Computed values

Sr-Si co-doped wurtzite AlN with 8.33% Sr and 8.33% Si on the cation sites, zero external stress, random alloy modelled by one Al₄₀Sr₄Si₄N₄₈ SQS; PBEsol (remark: the same calculation in r2SCAN+rVV10 missed its lab check); k_t²: 5.4 %
wurtzite AlN with Gd on 8.33% of the cation sites, stress-free, one quasi-random Al44Gd4N48 cell; r²SCAN (remark: the same calculation in r2SCAN+rVV10 missed its lab check); k_t²: 7.4 %
wurtzite-type Al₀.₈₃Sc₀.₁₇N with lanthanum substituted on 8.33% of the cation sites, zero external stress, random alloy modelled by one Al₃₆Sc₈La₄N₄₈ SQS; r2SCAN+rVV10 (remark: this method missed its lab check); k_t²: 12.1 %
wurtzite-type AlN with antimony substituted on 16.7% of the cation sites, zero external stress, random alloy modelled by one Al₄₀Sb₈N₄₈ SQS; HSE06 (remark: the same calculation in r2SCAN+rVV10 missed its lab check); k_t²: 2.0 %
Ti-doped wurtzite ZnO with Ti on 4.17% of cation sites and charge-compensating vacancies on 4.17% of cation sites, zero external stress, random alloy modelled by one Zn₄₄Ti₂O₄₈ SQS; r²SCAN (remark: not checked against measurements); k_t²: 9.2 %
Ti-doped wurtzite GaN with Ti on 18.8% of cation sites and charge-compensating vacancies on 6.25% of cation sites, zero external stress, random alloy modelled by one Ga₃₆Ti₉N₄₈ SQS; LDA (remark: not checked against measurements); k_t²: 3.5 %
Mg-Zr co-doped wurtzite AlN with 25% Mg and 25% Zr on the cation sites, zero external stress, random alloy modelled by one Al₂₄Mg₁₂Zr₁₂N₄₈ SQS; HSE06 (remark: the same calculation in r2SCAN+rVV10 missed its lab check); k_t²: 32.1 %
wurtzite AlN with Lu on 33.3% of the cation sites, (0001) film at +1% biaxial strain, one quasi-random Al32Lu16N48 cell; r²SCAN (remark: the same calculation in r2SCAN+rVV10 missed its lab check); k_t²: 18.8 %
Mg-Si co-doped wurtzite GaN with 8.33% Mg and 8.33% Si on the cation sites, (0001) film, 0% biaxial strain, one Ga₄₀Mg₄Si₄N₄₈ SQS; r2SCAN+rVV10 (remark: not checked against measurements); k_t²: 1.8 %
wurtzite-type GaN with lanthanum substituted on 8.33% of the cation sites, (0001) film, 0% biaxial strain, one Ga₄₄La₄N₄₈ SQS; r2SCAN+rVV10 (remark: not checked against measurements); k_t²: 2.2 %
Zn-Ta co-doped wurtzite GaN with 8.33% Zn and 4.17% Ta on the cation sites, zero external stress, random alloy modelled by one Ga₄₂Zn₄Ta₂N₄₈ SQS; r²SCAN (remark: not checked against measurements); k_t²: 1.7 %
B4 Zn₀.₆₇Mg₀.₃₃O with 2.08% S occupancy of the anion site, zero external stress, random alloy modelled by one Zn₃₂Mg₁₆O₄₇S SQS; r²SCAN (remark: not checked against measurements); k_t²: 11.9 %
wurtzite Al0.75Sc0.25N with La on 4.17% of the cation sites, stress-free, one quasi-random Al34Sc12La2N48 cell; HSE06 (remark: the same calculation in r2SCAN+rVV10 missed its lab check); k_t²: 13.2 %
wurtzite Al0.75Sc0.25N with Ge on 6.25% of the cation sites and compensating vacancies on 2.08% of the cation sites, stress-free, one quasi-random Al32Sc12Ge3N48 cell; r2SCAN+rVV10 (remark: this method missed its lab check); k_t²: 15.1 %
wurtzite GaN with Sc on 8.33% of the cation sites, (0001) film at -3% biaxial strain, one quasi-random Ga44Sc4N48 cell; PBEsol (remark: not checked against measurements); k_t²: 0.5 %
wurtzite AlN co-doped with 25% Mg and 25% Hf on the cation sublattice, with the dopants restricted to every other basal plane, fully relaxed Al₂₄Mg₁₂Hf₁₂N₄₈ supercell; PBEsol (remark: the same calculation in r2SCAN+rVV10 missed its lab check); k_t²: 19.1 %
wurtzite AlN with In on 8.33% of the cation sites, stress-free, one quasi-random Al44In4N48 cell; HSE06 (remark: the same calculation in r2SCAN+rVV10 missed its lab check); k_t²: 6.4 %
wurtzite-type AlN with scandium substituted on 8.33% of the cation sites, (0001) film, +2% biaxial strain, one Al₄₄Sc₄N₄₈ SQS; r2SCAN+rVV10 (remark: this method missed its lab check); k_t²: 16.1 %
Zn-Zr co-doped wurtzite AlN with 16.7% Zn and 16.7% Zr on the cation sites, zero external stress, random alloy modelled by one Al₃₂Zn₈Zr₈N₄₈ SQS; HSE06 (remark: the same calculation in r2SCAN+rVV10 missed its lab check); k_t²: 12.3 %
wurtzite-type Al₀.₆₇Sc₀.₃₃N with gallium substituted on 16.7% of the cation sites, zero external stress, random alloy modelled by one Al₂₄Sc₁₆Ga₈N₄₈ SQS; HSE06 (remark: the same calculation in r2SCAN+rVV10 missed its lab check); k_t²: 17.8 %
Li-Hf co-doped wurtzite GaN with 4.17% Li and 8.33% Hf on the cation sites, zero external stress, random alloy modelled by one Ga₄₂Hf₄Li₂N₄₈ SQS; LDA (remark: not checked against measurements); k_t²: 3.1 %
wurtzite-type AlN with neodymium substituted on 4.17% of the cation sites, zero external stress, random alloy modelled by one Al₄₆Nd₂N₄₈ SQS; HSE06 (remark: the same calculation in r2SCAN+rVV10 missed its lab check); k_t²: 7.1 %
wurtzite AlN with In on 8.33% of the cation sites, (0001) film at -2% biaxial strain, one quasi-random Al44In4N48 cell; LDA (remark: the same calculation in r2SCAN+rVV10 missed its lab check); k_t²: 4.0 %
wurtzite AlN with Li on 12.5% of the cation sites and Hf on 25% of the cation sites, stress-free, one quasi-random Al30Hf12Li6N48 cell; r²SCAN (remark: the same calculation in r2SCAN+rVV10 missed its lab check); k_t²: 30.7 %